Within HISS, a Si vacancy near the interface of SiO2 on 4H-SiC(11-20) (site 2.3 Å into 4H-SiC from slab interface 1) (remark: one site in one model; the defect moves or rebonds away from this site; the same calculation in HSE06 missed its lab check) is found to have a (+2/+1) charge transition level above the VBM of 4H-SiC of 1.26 eV and a (-1/-2) charge transition level above the VBM of 4H-SiC of 3.02 eV.